When the point defect V_Hf (q = 0) (site 1 of 3) in Hf₆AlSiC₄ in P6̄m2, no. 187 (36-site supercell, all Δμ = 0 relative to the elemental phases) is calculated with PBE, the E_form is 5.2 eV.